DFT results

## Au1 Fe2 Y3 in P4/mmm
HSEsol results
electronic density of states near the Fermi level (within about 0.2 eV): 0.544 states/eV per atom
spin polarization ratio near the Fermi energy: -7.12 %
largest single-site spin moment (m$_{max}$): 3.476 μB

## Al6 Cu5 Ni1 in Cmmm
DFT (PBEsol) results
formation energy: -0.27 eV per atom

## C4 Co1 N4 Se4 Zn1 in I-4
MACE-MPA-0 (machine-learned potential) results
atomic volume: 23.4 A^3/atom

## Co1 Mg1 Rh1 Zr1 in P-42m, in the MgZrRuRh lattice
r2SCAN meta-GGA results
elastic stiffness coefficient c$_{33}$: 198.8 GPa
elastic stiffness coefficient c$_{44}$: 61.65 GPa
ν$_H$: 0.287
aggregate compressional wave velocity V$_P$: 5.284 km/s
S-wave velocity of the polycrystalline material: 2.889 km/s
θ$_D$ from the mean sound velocity: 380.0 K

## Hf1 Nb1 Zn6 in P4/mmm
HSE06 hybrid DFT results
atomic volume: 15.8 A^3/atom

## Al3 Ba1 H3 Ra2 Si3 in R3
LAK results
remark: doubtful: it includes the strain energy of another functional's geometry
formation energy: -0.42 eV per atom

## 1T-zirconium diselenide in P-3m1, under 0.5 GPa pressure
r²SCAN+D3(BJ) results
elastic stiffness coefficient c$_{33}$: 46.77 GPa
elastic stiffness coefficient c$_{44}$: 13.43 GPa

## hexagonal Al$_4$SiC$_4$, uniaxial [0001] strain of +1%
r2SCAN meta-GGA results
strain energy: 1.339 meV atom⁻¹
uniaxial stress (+ tensile, − compressive): 3.854 GPa

## Al4 Ni1 Rh1 Ru2 in P4mm
HISS+SOC results
remark: doubtful
electronic density of states near the Fermi level (within about 0.2 eV): 0.207 states/eV per atom

## BeCu2SiTe4 in I-42m
r2SCAN meta-GGA results
atomic volume: 25.1 A^3/atom

## carbon dioxide (CO$_2$) in Pnma
HSE06+D3 results
unit cell dimension b: 5.291 Å
cell length c: 3.783 Å
density ρ: 1.590 g cm⁻³
average nearest-neighbor distance ⟨d$_{NN}$⟩: 1.162 Å
shortest distance between carbon and a neighbouring atom: 1.162 Å
experiment: CO2 (solid, Pa-3): density 1.56 g/cm³ (solid)

## C$_4$H$_{12}$Br$_2$CuN$_{20}$ in P4nc, in the C$_4$H$_{12}$Cl$_2$CuN$_{20}$ lattice
rVV10 results
bulk modulus B: 30 GPa